crystal	space group	system	theory	result	expt.
LaCo2B2	I4/mmm	+3% axial strain along [001] at fixed cross-section	DFT-r2SCAN	mean distance to the closest neighbouring atom 2.204 Å; minimum first-shell distance around B 1.978 Å; longest B bond length in the first coordination shell 1.978 Å	-
PbHg5S6	P3m1	with the lattice vectors of PbCd5S6	DFT-PBEsol	mean distance to the closest neighbouring atom 2.547 Å; average Hg-site bond length (4 nearest neighbors) 2.535 Å	-
Sn4S5Se2Te	P3m1	-2.25% axial strain along [11-20] at fixed cross-section	r2SCAN+D3(BJ)	mean distance to the closest neighbouring atom 2.617 Å; minimum first-shell distance around Sn 2.573 Å; longest Sn bond length in the first coordination shell 2.886 Å	-
alpha-Ta5Si3	I4/mcm	-	DFT-PBEsol	mean distance to the closest neighbouring atom 2.605 Å; lattice parameter a 9.924 Å; mean first-shell distance at the Ta site 2.930 Å	a = 6.516 Å (T2, tetragonal)
YbI2	Pnnm	-	DFT-HSE06	mean distance to the closest neighbouring atom 3.110 Å; lattice parameter a 7.134 Å; c-axis lattice parameter 4.608 Å; average I-site bond length (3 nearest neighbors) 3.123 Å	-
LaV2Si2C	P4/mmm	with the lattice vectors of LaW2Si2C	DFT-r2SCAN	mean distance to the closest neighbouring atom 2.362 Å; average V-site bond length (2 nearest neighbors) 2.116 Å	-
ZrTi2SnS8	C2/m	shear strain of +1.5% between the [010] and [001] directions	DFT-r2SCAN	mean distance to the closest neighbouring atom 2.467 Å; minimum first-shell distance around S 2.444 Å; longest S bond length in the first coordination shell 2.576 Å	-
ZnMnGe	P4/nmm	with the lattice vectors of MgMnGe	DFT-PBEsol	mean distance to the closest neighbouring atom 2.617 Å; average Zn-site bond length (9 nearest neighbors) 2.734 Å	-
ZrSnPtSe6	P3m1	under biaxial strain of +3% in the (0001) plane, other dimensions fixed	HSE06+D3	mean distance to the closest neighbouring atom 2.653 Å; minimum first-shell distance around Se 2.537 Å; longest Se bond length in the first coordination shell 2.717 Å	-
MoReS2Te2	Cm	shear strain of +1.2% between the [001] and [010] directions	r2SCAN+D3(BJ)	mean distance to the closest neighbouring atom 2.488 Å; minimum first-shell distance around Mo 2.407 Å; longest Mo bond length in the first coordination shell 2.747 Å	-
InS	Pnnm	+1.5% axial strain along [001] at fixed cross-section	DFT-HSE06	mean distance to the closest neighbouring atom 2.516 Å; minimum first-shell distance around In 2.516 Å; longest In bond length in the first coordination shell 2.808 Å	-
Sn2Cd3Se2Te3	Imm2	with the lattice vectors of Sn2Ge3Se2Te3	DFT-PBEsol	mean distance to the closest neighbouring atom 2.910 Å; average Cd-site bond length (6 nearest neighbors) 2.960 Å	-
Rb2ReF6	P-3m1	with the lattice vectors of K2ReF6	DFT-PBEsol	mean distance to the closest neighbouring atom 2.140 Å; average Rb-site bond length (12 nearest neighbors) 2.893 Å	-
fluorite-type PtSn2	Fm-3m	under biaxial strain of +1.5% in the (111) plane, other dimensions fixed	DFT-r2SCAN	mean distance to the closest neighbouring atom 2.816 Å; minimum first-shell distance around Pt 2.816 Å; longest Pt bond length in the first coordination shell 2.842 Å	-
Co4Zn	I4/m	spin spiral with a rotation angle of 120°	DFT-PBEsol	mean distance to the closest neighbouring atom 2.428 Å	-
CdSiN2	P-6m2	with the lattice vectors of ZnSiN2	r2SCAN+D3(BJ)	mean distance to the closest neighbouring atom 1.802 Å; average Cd-site bond length (3 nearest neighbors) 1.802 Å	-
Ni3CuAl6	P3m1	+1.5% shear strain between [1-100] and [0001]	DFT-r2SCAN	mean distance to the closest neighbouring atom 2.408 Å; minimum first-shell distance around Cu 2.478 Å; longest Cu bond length in the first coordination shell 2.735 Å	-
CaAu3Ga	I4mm	with the lattice vectors of SrAu3Ga	DFT-PBEsol	mean distance to the closest neighbouring atom 2.669 Å; average Ca-site bond length (16 nearest neighbors) 3.450 Å	-
Ag2PdAuSn2	P4/nmm	with the lattice vectors of Cu2PdAuSn2	DFT-r2SCAN	mean distance to the closest neighbouring atom 2.607 Å; average Ag-site bond length (12 nearest neighbors) 2.822 Å	-
Cu3Ag	I4/mmm	with the lattice vectors of Cu3In	DFT-r2SCAN	mean distance to the closest neighbouring atom 2.619 Å; average Ag-site bond length (8 nearest neighbors) 2.619 Å	-
orthorhombic Sb2Se3	Pnma	+1.5% shear strain between [001] and [010]	HSE06+D3	mean distance to the closest neighbouring atom 2.620 Å; minimum first-shell distance around Se 2.580 Å; longest Se bond length in the first coordination shell 2.788 Å	-
TaNbInB	P-3m1	with the lattice vectors of TaNbInC	DFT-PBEsol	mean distance to the closest neighbouring atom 2.390 Å; average B-site bond length (6 nearest neighbors) 2.199 Å	-
ZrTeFI	R3m	with the lattice vectors of ZrTeHI	r2SCAN+D3(BJ)	mean distance to the closest neighbouring atom 2.575 Å; average F-site bond length (3 nearest neighbors) 2.178 Å	-
ZrPt4Au4	I4/mmm	shear strain of +2.25% between the [100] and [001] directions	DFT-r2SCAN	mean distance to the closest neighbouring atom 2.826 Å; minimum first-shell distance around Au 2.838 Å; longest Au bond length in the first coordination shell 2.915 Å	-